{"compound": "GeCO₄", "space_group": "No. 82", "method": "optB88-vdW", "bulk elastic modulus [GPa]": 65}
{"compound": "MgSc2Se2S2", "space_group": "C2", "method": "DFT-PBEsol", "bulk elastic modulus [GPa]": 24}
{"compound": "MgCdRh₈Zn₄Sn₂", "space_group": "No. 139", "method": "SevenNet-l3i5 (machine-learned potential)", "bulk elastic modulus [GPa]": 170}
{"compound": "intermetallic CrPt₆Cu", "space_group": "No. 225", "method": "DFT-PBEsol", "bulk elastic modulus [GPa]": 262}